Formula  Symmetry  Theory  Result
TiRu₂In  Fm3̄m  HISS  DOS near E_F (about ±0.2 eV) 0.555 states/eV per atom; Fermi velocity averaged over the Fermi surface 4.206 10⁵ m/s
In₃Al₂PAs₄  R3m  DFT-r2SCAN  unit-cell parameter a 4.166 angstrom; c-axis lattice parameter 51.16 angstrom; density ρ 4.724 g/cm^3; ⟨d_NN⟩ 2.519 angstrom